Compound; Space group; Method; Result
ordered Zr₀.₅Ti₀.₅Pd; P2₁/m; DFT-r2SCAN; "mean Bader effective charge Q_B of Zr 1.50 e; mean Bader effective charge Q_B of Ti 1.23 e; mean Bader effective charge Q_B of Pd -1.36 e"
ScZrFeCo; P4mm; DFT-r2SCAN; "mean Bader effective charge Q_B of Sc 1.43 e; mean Bader effective charge Q_B of Zr 1.25 e; mean Bader effective charge Q_B of Fe -1.33 e; mean Bader effective charge Q_B of Co -1.35 e"
ZrIr₆Zn₅; Cmmm; DFT-r2SCAN; "mean Bader effective charge Q_B of Zr 1.82 e; mean Bader effective charge Q_B of Ir -0.78 e; mean Bader effective charge Q_B of Zn 0.58 e"
Sr2MnGaS5; P1; DFT-r2SCAN; "mean Bader effective charge Q_B of Sr 1.55 e; mean Bader effective charge Q_B of Mn 1.34 e; mean Bader effective charge Q_B of Ga 1.29 e; mean Bader effective charge Q_B of S -1.15 e"
Rb₂KInBr₄; P2/m; r2SCAN+rVV10; "mean Bader effective charge Q_B of Rb 0.83 e; mean Bader effective charge Q_B of K 0.84 e; mean Bader effective charge Q_B of In 0.72 e; mean Bader effective charge Q_B of Br -0.81 e"
Rb2GeAs2; Ibam; r2SCAN+rVV10; "mean Bader effective charge Q_B of Rb 0.76 e; mean Bader effective charge Q_B of Ge 0.42 e; mean Bader effective charge Q_B of As -0.97 e"
Hg₂ZnTe₃; Cc; r2SCAN+rVV10; "mean Bader effective charge Q_B of Hg 0.17 e; mean Bader effective charge Q_B of Zn 0.59 e; mean Bader effective charge Q_B of Te -0.31 e"
Ba3Ag3In8; Immm; DFT-r2SCAN; "mean Bader effective charge Q_B of Ba 1.20 e; mean Bader effective charge Q_B of Ag -0.44 e; mean Bader effective charge Q_B of In -0.29 e"
Fr2CdSn; Cmcm; DFT-r2SCAN; "mean Bader effective charge Q_B of Fr 0.65 e; mean Bader effective charge Q_B of Cd -0.29 e; mean Bader effective charge Q_B of Sn -1.00 e"
Cs₄TlSbCl₁₂; I4₁/amd; r2SCAN+rVV10; "mean Bader effective charge Q_B of Cs 0.87 e; mean Bader effective charge Q_B of Tl 1.37 e; mean Bader effective charge Q_B of Sb 2.33 e; mean Bader effective charge Q_B of Cl -0.60 e"
SrNi₂Ge₂; I4/mmm; DFT-r2SCAN; "mean Bader effective charge Q_B of Sr 1.39 e; mean Bader effective charge Q_B of Ni -0.29 e; mean Bader effective charge Q_B of Ge -0.41 e"
Ca₄MgIn₃; R3̄m; DFT-r2SCAN; "mean Bader effective charge Q_B of Ca 1.29 e; mean Bader effective charge Q_B of Mg -0.16 e; mean Bader effective charge Q_B of In -1.66 e"
ErBe₁₃; Fm3̄c; DFT-r2SCAN; "mean Bader effective charge Q_B of Er 1.53 e; mean Bader effective charge Q_B of Be -0.12 e"
YMg₉Pd₂; I4₁/amd; DFT-r2SCAN; "mean Bader effective charge Q_B of Y 1.41 e; mean Bader effective charge Q_B of Pd -4.60 e"
TiNb2Au; P4mm; DFT-r2SCAN; "mean Bader effective charge Q_B of Ti 1.11 e; mean Bader effective charge Q_B of Nb 0.16 e; mean Bader effective charge Q_B of Au -1.44 e"
BaCa2CdS4; Cmcm; r2SCAN+rVV10; "mean Bader effective charge Q_B of Ba 1.50 e; mean Bader effective charge Q_B of Ca 1.53 e; mean Bader effective charge Q_B of Cd 0.81 e; mean Bader effective charge Q_B of S -1.34 e"
SbPO₂F₆; P1̄; r2SCAN+rVV10; "mean Bader effective charge Q_B of Sb 3.37 e; mean Bader effective charge Q_B of P 3.96 e; mean Bader effective charge Q_B of O -1.47 e; mean Bader effective charge Q_B of F -0.73 e"
La2Zn3Al5; Ibam; DFT-r2SCAN; "mean Bader effective charge Q_B of La 1.38 e; mean Bader effective charge Q_B of Zn -1.42 e; mean Bader effective charge Q_B of Al 0.30 e"
Ba₂ZrO₃; Immm; DFT-r2SCAN; "mean Bader effective charge Q_B of Ba 1.39 e; mean Bader effective charge Q_B of Zr 1.54 e; mean Bader effective charge Q_B of O -1.44 e"
La₂RhGa₈; P4/mmm; DFT-r2SCAN; "mean Bader effective charge Q_B of La 1.25 e; mean Bader effective charge Q_B of Rh -1.04 e; mean Bader effective charge Q_B of Ga -0.18 e"
Ag2Cu2Cl7; P-1; r2SCAN+U+rVV10; "mean Bader effective charge Q_B of Ag 0.76 e; mean Bader effective charge Q_B of Cu 0.98 e; mean Bader effective charge Q_B of Cl -0.50 e"
La₃Cu₂AmO₈; P4mm; r2SCAN+U; "mean Bader effective charge Q_B of La 2.11 e; mean Bader effective charge Q_B of Cu 0.94 e; mean Bader effective charge Q_B of Am 2.18 e; mean Bader effective charge Q_B of O -1.30 e"
RbPaTe₂Cl; P2₁/m; r2SCAN+rVV10; "mean Bader effective charge Q_B of Rb 0.83 e; mean Bader effective charge Q_B of Pa 2.03 e; mean Bader effective charge Q_B of Te -1.07 e; mean Bader effective charge Q_B of Cl -0.72 e"
Cu2CoSnSe4; I-4; DFT-r2SCAN; "mean Bader effective charge Q_B of Cu 0.43 e; mean Bader effective charge Q_B of Co 0.76 e; mean Bader effective charge Q_B of Sn 1.20 e; mean Bader effective charge Q_B of Se -0.70 e"